1. abstraction ZrCl4(g) + CH3(g) → ZrCl3(g) + CH3Cl(g): ωB97X-D3(BJ) net atomic charge of Zr in the first product by Hirshfeld partitioning 0.58 e, distance between the newly bonded C and Cl atoms in the second product 1.77 angstrom, Mayer bond order of the second product's new carbon–chlorine bond 0.97, Hirshfeld partial charge q(C) in the second product -0.08 e